{"formula": "monoclinic ZrO2", "sg": "P21/c", "case": "Nb on Zr's site next to interstitial H, charge +1, C1 symmetry", "xc": "RPBE at r2SCAN's lattice", "hydrogen–oxygen bond distance in the defect center [angstrom]": 0.985, "d(H···O) from the defect H to the closest acceptor it faces [angstrom]": 1.952}
{"formula": "wurtzite gallium nitride", "case": "indium atom occupying a gallium lattice site complexed with a gallium monovacancy (In_Ga–V_Ga), overall spin moment 1 μB when the defect charge is -2, 0 μB when it is -3", "xc": "HSE", "remark": "such values missed their lab check", "relaxation energy in charge state -2, from the equilibrium geometry of charge state -3 [eV]": 0.52, "S (q = -2, from the q = -3 geometry)": 12, "energy of the effective phonon mode at charge -2, 1D configuration coordinate for the -2/-3 transition [meV]": 34, "relaxation energy in charge state -3, from the equilibrium geometry of charge state -2 [eV]": 0.61, "S (q = -3, from the q = -2 geometry)": 14, "energy of the effective phonon mode at charge -3, 1D configuration coordinate for the -2/-3 transition [meV]": 37}
{"formula": "CH2CH2I adsorbed on Mo(110) precovered with 10.7 F per nm²", "case": "1.12 nm² cell", "xc": "rev-vdW-DF2", "remark": "this method missed its lab check on clean surfaces; the layer rearranges into a higher form than its reference, and a lower one may exist; an adsorbed state may be short-lived; the layer has a lower arrangement that the search missed", "reaction energy to form it from the gases CH₄, HI and H₂ [eV]": 0.70}
{"formula": "S_Se point defect in unsupported puckered 2D GeSe", "xc": "rev-vdW-DF2", "remark": "the same atoms are lower as another defect; an unsure charge correction; its spin or shape changed in this method; such values missed their lab check", "E(0/2−) - E_VBM [eV]": 1.85, "E_CBM - E(0/2−) [eV]": -0.66, "vacuum-referenced (0/-2) charge transition level [eV]": -2.86}
{"formula": "tellurium-doped 2H-MoS₂ (P63/mmc) at a doping concentration of 2.3×10²¹ cm⁻³ (6.25% of S sites)", "case": "layered bulk, periodic dopants (q = 0), undoped r2SCAN+rVV10 cell, w/o SOC", "xc": "TASK on r2SCAN+rVV10 geometries", "remark": "not checked against measurements", "energy of the lowest split conduction-band-edge level in the doped crystal relative to the undoped edge [eV]": -0.103, "CB-edge spectral weight in the lowest split level [%]": 51, "ΔE of the second-lowest split CBM level (doped minus undoped) [eV]": -0.013, "spectral weight of the second-lowest level formed by splitting of the conduction band edge E_c [%]": 42}
{"formula": "zinc-blende indium arsenide", "sg": "F-43m", "case": "cobalt atom occupying an indium lattice site (Co_In), charge state -1, 3 unpaired electrons", "xc": "HSE06 (partly with r2SCAN force constants) + T-matrix", "remark": "not checked against measurements; the defect's scattering is probably a little low; a charged defect's resonance can depend on the cell's size; leaves out scattering by the defect's spin or reorientation", "minimum resonant phonon-scattering frequency, sharp or broad, from the phase shifts δ(ω) [THz]": 2.5}
{"formula": "Zn-decorated Σ11 (113)[1-10] STGB of FCC Al", "case": "1.08 solutes per nm² of boundary", "xc": "GGA-PBEsol", "remark": "the same calculation in r2SCAN missed its lab check", "minimum segregation energy over all sites, relative to the most stable bulk Al site (negative if bound) [eV]": -0.06}
{"formula": "bixbyite indium(III) oxide", "sg": "Ia-3", "case": "nitrogen atom occupying an oxygen lattice site (N_O), overall spin moment 0 μB when the defect charge is +5, 1 μB when it is +4", "xc": "HSE", "remark": "it has rearranged away from the named sites; an unsure charge correction; the same atoms are lower as another defect; the host itself traps this carrier about as well", "E(5+/4+) - E_VBM [eV]": 0.18, "E_CBM - E(5+/4+) [eV]": 2.42}
{"formula": "m-HfO₂(001), aminated, with bridging NH₂ and bridging OH densities of 3.8 and 3.8 per nm² respectively", "case": "band of the Hf-N stretch of NH bonded to three Hf (mixed with the antisymmetric Hf-O stretch of O bonded to three Hf; skeletal bend at Hf bonded to N and five O; the lower in wavenumber of 2 such; one mode per cell) at the reacting site after the step N-H* + HfCl4 → N-HfCl3* + HCl, slab model with a cell area of 1.1 nm²", "xc": "r2SCAN+rVV10", "remark": "the product may have lower forms; less sure, as it couples to atoms that were held", "fraction of the band's vibrational character from the assigned motion [%]": 33}
{"formula": "α-cristobalite SiO₂(101) surface with 4.9 single silanol groups per nm²", "case": "C atom (in C5H12CuNO; bonded to 3 H and N; 1.3 Å above the adsorbate-free surface's top heavy atom) of the adsorbed product of the step O-H* + Cu(dmap)2 → O-Cu(dmap)* + Hdmap (dmap = 1-dimethylamino-2-propoxo), θ = 0.61 nm⁻²", "xc": "r2SCAN ΔSCF on r2SCAN+rVV10 geometries", "remark": "not checked against measurements; the product may have lower forms", "C 1s binding energy shift relative to C bonded to 4 H in gas-phase CH₄ [eV]": 0.89, "initial-state C 1s chemical shift referenced to C bonded to 4 H atoms in the free CH₄ molecule [eV]": 2.37, "final-state term of ΔBE(C 1s) vs. gas-phase CH₄ (reference C bonded to 4 H) [eV]": -1.48}
{"formula": "hexagonal tungsten carbide", "sg": "P-6m2", "case": "calcium atom occupying a tungsten lattice site (Ca_W)", "xc": "PBEsol on r2SCAN geometries", "remark": "not checked against measurements; may not be converged with the cell's size", "heat of solution of calcium (references: bulk Ca and bulk W) [eV]": 5.81}
{"formula": "bare β-Si3N4(0001)", "case": "band of the rock of CH3 bonded to N (mixed with the N-C stretch of CH2 bonded to C and N; N-C stretch of CH3 bonded to N; the 2nd highest in wavenumber of 3 such; 6 modes per cell) at the reacting site after the step Hf(NEtMe)4 → Hf(NEtMe)3* + NEtMe*, 1.5 nm² cell", "xc": "r2SCAN+rVV10", "remark": "such values missed their lab check in r2SCAN+rVV10; the product may have lower forms", "ω_harm (intensity-weighted mean) [1/cm]": 1153}
{"formula": "amorphous oxide of In and Zn in the atomic ratio 1:2", "case": "O atom (neighbours Zn at 1.94 Å (which has 4 O), In at 2.10 Å (5 O), Zn at 2.15 Å (4 O), Zn at 2.18 Å (5 O), Zn at 2.26 Å (5 O)), pristine, quenched model 5, 1 eV broadening, energies calibrated against the measured ZnO peak", "xc": "r2SCAN with a full core hole", "remark": "not checked against measurements; a learned potential made the glass", "O K-edge absorption intensity at the top of peak 1 of 3 (as a cross section) [Mb]": 1.07, "O K-edge XAS peak cross-section (peak 2 of 3) [Mb]": 0.81, "σ_peak (O K-edge XAS, peak 3 of 3) [Mb]": 0.56}
{"formula": "Zr adatom on W(100)", "xc": "r2SCAN+rVV10", "remark": "this method missed its lab check on barriers; the slab's magnetism may be an artefact", "lowest hopping diffusion barrier [eV]": 1.173, "adatom migration barrier for hopping in the second most favorable direction [eV]": 1.329}
{"formula": "conversion of the ring species cyclo[CH₂CH₂CH₂CH₂CH₂CH₂CHCH]* to cyclo[CH₂CH₂CH₂CHCH₂CH₂CHCH]* with release of H* onto Ir(100)", "xc": "optB88-vdW//rev-vdW-DF2", "remark": "the same calculation in rev-vdW-DF2 missed its lab check", "E_TS − E_IS, with the adsorbed reactant as initial state [eV]": 0.73, "transition-state energy relative to the gas-phase reactant [eV]": -1.30}
{"formula": "zinc-blende SiGe", "sg": "F-43m", "case": "Re on Si's site, an ordered alloy, charge +1, spin 1, about Td symmetry, nucleus: Si with 4 Ge at 2.40 Å, 7.85 Å from the atom with the most spin, mean of 12 alike", "xc": "r2SCAN on HSE06 geometries", "N↑ − N↓ in the atom's Voronoi cell [electrons]": 0.002}
{"formula": "gaseous AsO(OH)2", "case": "name: dihydroxooxoarsenic", "xc": "binary-encounter-Bethe (BEB) theory on G0W0 levels//ωB97X-D3(BJ)", "remark": "not checked against measurements", "total cross section for ionization by electron impact at 100 eV [Å²]": 8.72, "total cross section for ionization by electron impact at 200 eV [Å²]": 7.35, "total cross section for ionization by electron impact at 500 eV [Å²]": 4.52, "total cross section for ionization by electron impact at 1000 eV [Å²]": 2.79}
{"formula": "In-Ga-Zn oxide (amorphous, 1:4:1 metal atomic ratio)", "case": "O atom (of those within 4 Å) whose 1s level changes most at interstitial H (charge -1)", "xc": "LAK on r2SCAN geometries", "remark": "such values missed their lab check; a learned potential made the glass; some sites include a lasting rearrangement of the glass; most sites probably have a lower form", "average absolute ¹⁷O quadrupole coupling constant C_Q for 32 sites [MHz]": 4.21, "32-site minimum of the magnitude of C_Q = eQV_zz/h for O-17 [MHz]": 1.67, "¹⁷O C_Q magnitude (max of 32 sites) [MHz]": 5.87, "1σ variation over 32 sites in the unsigned ¹⁷O NMR quadrupolar coupling C_Q [MHz]": 1.11, "¹⁷O C_Q magnitude (mean of the 6 sites with 2 Ga and 1 Zn neighbors) [MHz]": 4.87, "size of the quadrupole coupling C_Q of ¹⁷O, mean over the 4 sites where it's bonded to 3 Ga [MHz]": 4.86}
{"formula": "Mg at the coincidence interface of Cu(111) with Al-terminated wurtzite AlN(0001)", "case": "one solute atom per 0.72 nm², matched at 13:9 surface cells, rotated by 13.9°, AlN strained by -2.2% and -2.2%", "xc": "r²SCAN", "remark": "this method missed its lab check; an idealized interface, with no sites tried inside the AlN; the conductor would break within itself first", "Rice-Wang change in cleavage work per impurity atom (negative when embrittling), impurity left on the Cu side of the cleaved interface [eV]": -0.48, "change in ideal work of separation per area, solute remaining on the Cu surface [J/m²]": -0.11}
{"formula": "gas-phase dissociative ionization e⁻ + InMe2(OAc) → InMe2⁺ + OAc + 2 e⁻", "xc": "CCSD(T)//ωB97X-D3(BJ)", "remark": "not checked against measurements", "reaction threshold energy from thermochemistry at 0 K [eV]": 10.56}
{"formula": "the gas-phase protolysis YCl3 + (CH3)2NNH2 → Y(CH3N(CH3)NH)Cl2 + HCl", "xc": "collision-limit rate theory on PBE0-D3(BJ)//ωB97X-D3(BJ)", "remark": "the same calculation in ωB97M-V missed its lab check on rates; no saddle was found, and the real rate may be far lower; the pair may be trapped as a complex", "log10 rate constant (upper bound, cm3 molecule-1 s-1, 100 °C, high-P limit)": -16.4, "log10 rate constant (upper bound, cm3 molecule-1 s-1, 200 °C, high-P limit)": -15.2, "log10 rate constant (upper bound, cm3 molecule-1 s-1, 300 °C, high-P limit)": -14.3, "log10 rate constant (upper bound, cm3 molecule-1 s-1, 400 °C, high-P limit)": -13.7}
{"formula": "alpha-Al2O3", "sg": "R-3c", "case": "Ir on Al's site, charge -3, spin 1/2, about C1 symmetry", "xc": "r2SCAN on HSE06 geometries", "remark": "this charge is never the stable one", "summed spin population Σρ(Al) [electrons]": 0.05, "summed spin population Σρ(Ir) [electrons]": 0.68, "summed spin population Σρ(O) [electrons]": 0.27}
{"formula": "bare RuAl(110) surface", "case": "ordered monolayer of the carboxylic acid C8H8O2 (R-COOH → RCOO* + ½ H2, R = benzyl)", "xc": "optB88-vdW on rev-vdW-DF2 geometries", "remark": "not checked against measurements; r2SCAN+rVV10's magnetism here may be an artefact; a small difference, which magnifies errors; at one density or more, a ring has leant over, and binds through its carbons", "ΔE_rxn per additional molecule for a coverage change from 3.19 to 3.99 nm⁻² (exothermic if negative) [eV]": -2.2}
{"formula": "amorphous oxide of Ga and Zn in the atomic ratio 5:1", "case": "Ga atom (neighbours O at 1.82, 1.83, 1.87 and 1.92 Å; nearest metal Ga at 2.98 Å; 2.06 Å from the defect) at an O vacancy (charge +2; the missing O was bonded to 3 Ga; nearest metals Ga at 2.0 Å, Ga at 2.1 Å, Ga at 2.7 Å, Ga at 2.9 Å and Ga at 3.3 Å)", "xc": "r²SCAN", "remark": "not checked against measurements; a learned potential made the glass; includes a lasting rearrangement of the glass; without the cell's charged background, about 0.2 eV higher per unit of positive charge; with the core hole its sign may differ", "initial-state ΔBE(Ga 1s) vs. the Ga mean in the defect-free film [eV]": 0.60, "change in the atom's initial-state Ga 1s binding energy on introducing the defect [eV]": 0.34}